Simulation summary

| Compound | Space group | System | Theory | Result |
|---|---|---|---|---|
| BaAu2Ga | R-3m | on the lattice of BaCu2Ga | r2SCAN | ρab (phonon-limited, 300 K) 11.81 uOhm cm; phonon-limited electrical resistivity ρc at 300 K 70.66 uOhm cm; λ 0.516; electron MFP at 300 K 7.630 nm |
| Au3VSSe3 | R3m | - | PBEsol | bulk modulus K 38 GPa |